Simulation summary

Calculations on Cu3Zn [P63/mmc] with DFT-r2SCAN yield a calculated band gap of 0.00 eV.

With DFT-HSE06, we obtain for Na<sub>2</sub>V<sub>3</sub>F<sub>8</sub> [C2/m] a calculated band gap of 3.49 eV.

Calculations on AuAg₅Te₃ [C2/c, monoclinic] with DFT-HSE06 yield a calculated band gap of 0.00 eV.

With DFT-r2SCAN, we obtain for Rh<sub>2</sub>Pd<sub>3</sub>Pt<sub>2</sub> [P-1] a calculated band gap of 0.00 eV.